| formula | case | theory | remark | log10 of the uptake rate on oxidised Ru over that on SiO2 (250 °C) |
|---|---|---|---|---|
| disordered RuO2 layer on Ru(0001), with 3.8 OH per nm² (a model of ruthenium's native oxide) versus amorphous SiO2 with 4.1 OH per nm² | initial uptake of MoCl5 with no inhibitor, precursor at 10 Pa | transition-state theory on optB88-vdW//r2SCAN+rVV10 (no better than guessing on published processes) | r2SCAN+rVV10 missed its lab check on sticking probabilities; first steps on ideal surfaces, not a film's selectivity; one patch of a glass that a learned potential made; the slab has a lower form; this approach missed its lab check on selectivity; uptake on SiO2 may be too low; uptake on oxidised Ru may be too high | 0.0 |